Calculated properties

## diffusion of titanium along a Σ7 (321)[1̄11] symmetrical tilt grain boundary in face-centered cubic rhodium
PBEsol results
remark: the same calculation in r2SCAN missed its lab check
energy of the substitutional Ti above the most stable state of Ti there: 0.00 eV
energy of the pair of substitutional Ti and a vacancy on Rh sites above the most stable state of Ti there: 1.01 eV
energy of the Ti interstitial or interstitialcy above the most stable state of Ti there: 1.68 eV

## Ti diffusing along the (101̄2)[12̄10] STGB of hcp Ru
r²SCAN results
remark: this method missed its lab check
energy of the substitutional Ti above the most stable state of Ti there: 0.00 eV
energy of the pair of substitutional Ti and a vacancy on Ru sites above the most stable state of Ti there: 1.42 eV
energy of the Ti interstitial or interstitialcy above the most stable state of Ti there: 3.72 eV